DFT results

Q: What does r2SCAN+rVV10 give for the reaction HfCp(NMe2)3 → C11H22HfN3* + H* (by C-H scission; HfCp(NMe2)3 = (cyclopentadienyl)tris(dimethylamido)hafnium) at a full inhibitor layer of acetic acid (bound by AcOH → C2H3O2* + ½ H2; 7.6 per nm²), less one molecule per cell, on bare Ru(0001) (1.57 nm² cell)?
A: The transition-state C–H distance (reacting atoms) is 2.01 Å, the transition-state H–Ru distance (reacting atoms) is 1.70 Å and the transition-state C–Ru distance (reacting atoms) is 3.65 Å.

Task: estimate the r2SCAN+rVV10 result for the reaction HfCpCl3 → C5H4Cl3Hf* + H* (by C-H scission; HfCpCl3 = trichloro(cyclopentadienyl)hafnium) at a full inhibitor layer of bis(dimethylamino)dimethylsilane (bound by SiMe2(NMe2)2 → SiC4H12N* + C2H6N*; 1.3 per nm²) on W (110), bare (slab cell with a surface area of 1.48 nm²) (remark: the inhibitors move aside, over an unknown barrier).
Answer: transition-state C–H distance (reacting atoms) 1.38 Å, transition-state H–W distance (reacting atoms) 2.37 Å and transition-state C–W distance (reacting atoms) 2.36 Å

Q: What does r2SCAN+rVV10 give for the reaction HfCp(NMe2)3 → C11H22HfN3* + H* (by C-H scission; HfCp(NMe2)3 = (cyclopentadienyl)tris(dimethylamido)hafnium) at a full inhibitor layer of butanethiol (bound by BuSH → C4H9S* + ½ H2; 6.1 per nm²), less one molecule per cell, on Cu (111), bare (slab cell with a surface area of 1.48 nm²) (remark: a surface atom is drawn up, over an unknown barrier; an unconfirmed saddle)?
A: The transition-state C–H distance (reacting atoms) is 2.42 Å, the transition-state H–Cu distance (reacting atoms) is 1.60 Å and the transition-state C–Cu distance (reacting atoms) is 3.91 Å.

Q: What does r2SCAN+rVV10 give for the reaction Hf(NMe2)4 → C8H23HfN4* + H* (by C-H scission; Hf(NMe2)4 = tetrakis(dimethylamido)hafnium) at a full inhibitor layer of 3-hexyne (bound by hexyne → C6H9* + ½ H2; 3.3 per nm²) on Mo (110), bare (slab cell with a surface area of 1.54 nm²)?
A: The transition-state C–H distance (reacting atoms) is 1.73 Å, the transition-state H–Mo distance (reacting atoms) is 1.86 Å and the transition-state C–Mo distance (reacting atoms) is 2.42 Å.